Calculations on TiMg<sub>14</sub>Y (#6) with r2SCAN meta-GGA yield a log moment slope with log volume of 0.77 and a hydrostatic bulk modulus of 40.3 GPa.
Calculations on Au<sub>2</sub>PdNiO<sub>4</sub> (#12) with r2SCAN+U yield a log moment slope with log volume of 0.02 and a hydrostatic bulk modulus of 152 GPa.